{"compound": "Al2CS(11-20)", "space_group": "#160", "system": "3.4 Å thick film", "method": "PBEsol", "mean NN distance [Å]": 1.919, "vertical distance between the film's topmost and bottommost nuclei [Å]": 2.310, "shortest interatomic distance [Å]": 1.736}
{"compound": "AlGaBN3", "space_group": "#6", "method": "PBEsol", "ΔH_mix relative to AlB2N3 (P3m1) and AlGa2N3 (P3m1) [meV per atom]": 91.67}
{"compound": "RbLuOS", "space_group": "#160", "method": "r²SCAN", "effective mass of electrons [m₀]": 0.40}
{"compound": "LaRh2InSb", "space_group": "I4mm", "method": "PBEsol", "DOS within ~0.2 eV of EF [states/eV per atom]": 0.697}
{"compound": "CaMg2", "space_group": "#194", "measured": "formation enthalpy -39.4 kJ/mol, or -0.136 eV/atom (Laves phase, 298 K, acid solution calorimetry)", "method": "PET-MAD-S 1.6 (machine-learned potential)", "ΔEf [eV per atom]": -0.14}
{"compound": "ordered W0.5Mo0.5Te2", "system": "In incorporated on the Mo sublattice (In_Mo) in a sheet, substituted fraction x = 1/6", "method": "r2SCAN+rVV10", "remark": "doubtful: it includes the strain energy of another functional's geometry", "substitution energy E_sub [eV]": 1.94}
{"compound": "LiGaO2", "space_group": "Pna21", "method": "r2SCAN+rVV10", "remark": "doubtful: it includes the strain energy of another functional's geometry", "ΔEf [eV per atom]": -2.27}
{"compound": "WSTe", "space_group": "#160", "system": "ultrathin sheet, 2-layer-thick film", "method": "PBE+D3(BJ)", "cleavage energy Ecl [J/m^2]": 0.80}
{"compound": "HfVN2", "space_group": "P-6m2", "method": "PBEsol", "cell parameter a [Å]": 3.564, "unit-cell parameter c [Å]": 4.285, "ρ_calc [g/cm3]": 9.069, "mean NN distance [Å]": 2.058, "shortest interatomic distance [Å]": 2.058}
{"compound": "PtSn4(001)", "space_group": "#68", "system": "6.4 Å thick film", "method": "r²SCAN", "mean NN distance [Å]": 2.649, "vertical distance between the film's topmost and bottommost nuclei [Å]": 4.944, "shortest interatomic distance [Å]": 2.640}
{"compound": "SbBr3", "space_group": "C2/m", "system": "Cl substituting for Br (site 2 of 2), 1 in 24", "method": "PBE+D3(BJ)", "calculated maximum gap around the Fermi energy [eV]": 2.203, "calculated gap between the highest occupied and lowest unoccupied levels [eV]": 2.203}
{"compound": "Zn3Si2GeN6(10-10)", "space_group": "#157", "system": "4.7 Å thick film", "method": "LDA", "remark": "doubtful: it includes the strain energy of another functional's geometry", "surface energy γ [J/m^2]": 1.69}
{"compound": "NiCu2", "space_group": "C2/m", "system": "(110) surface, 7.4 Å film", "method": "MACE-MPA-0 (machine-learned potential)", "surface energy γ [J/m^2]": 1.75}
{"compound": "MgScGaO4", "space_group": "#160", "method": "PBEsol", "hole effective mass (harmonic mean over directions) [m₀]": 1.454, "Hill shear modulus [GPa]": 67.81, "polycrystalline Young's modulus (Hill) [GPa]": 179.1, "elastic tensor component C11 [GPa]": 264.1, "elastic tensor component C12 [GPa]": 137.5}
{"compound": "ZrO2", "system": "(100) film, about 9 Å thick", "method": "HSE06", "E_vac − E_CBM [eV]": 1.72}
{"compound": "Ti2CN", "space_group": "R-3m", "system": "neutral N-on-C antisite, 28-atom cell, from the pure elements", "method": "PBEsol", "formation energy [eV]": -2.07}
{"compound": "GaAl2PAs2", "space_group": "#44", "system": "neutral As vacancy (V_As), 30-atom host supercell", "method": "PBE+D3", "remark": "doubtful: the moment doesn't fit the electron count, so bands are partly filled on this k-mesh", "total spin magnetic moment of the cell [Bohr magnetons]": 0.790, "largest on-site spin moment [Bohr magnetons]": 0.301}
{"compound": "YLuNb2O8", "space_group": "#1", "method": "MACE-MPA-0 (machine-learned potential)", "bulk modulus K [GPa]": 156}
{"compound": "cubic InN", "system": "As incorporated on the N sublattice (As_N), substituted fraction x = 1/16", "method": "LDA", "remark": "doubtful: it includes the strain energy of another functional's geometry", "substitution energy E_sub [eV]": 1.32}
{"compound": "BN", "space_group": "#187", "system": "ultrathin sheet, 1-layer slab", "method": "LDA", "ionization energy [eV]": 6.09}
{"compound": "Mg6SnZnO8", "space_group": "C2/m", "method": "PBE+D3", "ΔEf [eV per atom]": -2.42}
{"compound": "Fe6ZnHgC2", "space_group": "#225", "method": "PBE", "ρ_calc [g/cm3]": 9.223, "mean NN distance [Å]": 2.075, "cell parameter a [Å]": 7.664, "mean Zn–neighbor distance (12 nearest neighbors) [Å]": 2.710, "mean Hg–neighbor distance (12 nearest neighbors) [Å]": 2.710}
{"compound": "beta-Ge3N4", "system": "Al incorporated on the Ge sublattice (Al_Ge), substituted fraction x = 1/12", "method": "PBEsol", "remark": "doubtful", "total spin magnetic moment of the cell [Bohr magnetons]": 0.157, "largest on-site spin moment [Bohr magnetons]": 0.141}
{"compound": "In2GaAlN4(11-20)", "space_group": "#156", "system": "8.4 Å thick film", "method": "optB88-vdW", "E_vac − E_CBM [eV]": 4.86}
{"compound": "GaAl3PSb3", "space_group": "#6", "method": "r²SCAN", "mean atomic volume [Å^3/atom]": 26.8}
{"compound": "Na4TeSeO6", "space_group": "P3", "method": "MACE-MPA-0+D3(BJ) (machine-learned potential)", "frequency of the highest optical mode at Γ in the computed cell [cm-1]": 766.5}
{"compound": "InAlN2", "space_group": "P3m1", "system": "neutral N vacancy (next to 4 In), 32-atom cell, from the pure elements", "method": "PBEsol", "formation energy [eV]": 1.21}
{"compound": "SrCaC2As4", "space_group": "#47", "system": "Na incorporated on the Sr sublattice (Na_Sr), substituted fraction x = 1/4", "method": "revPBE", "DOS within ~0.4 eV of EF [states/eV per atom]": 0.184}
{"compound": "Ag3NbO4", "space_group": "#15", "method": "PW91", "mean atomic volume [Å^3/atom]": 16.1}
{"compound": "chalcopyrite-type ZnGeP2(110)", "system": "7.8 Å thick film", "method": "HSE06", "ionization energy [eV]": 5.77}
{"compound": "rock-salt AgCl", "space_group": "Fm-3m", "system": "(001) surface, 21.8 Å film", "method": "PBEsol", "surface energy γ [J/m^2]": 0.20}
{"compound": "NaMnO2", "space_group": "#2", "method": "PBEsol", "cell parameter a [Å]": 3.181, "b-axis length [Å]": 5.108, "unit-cell parameter c [Å]": 5.521}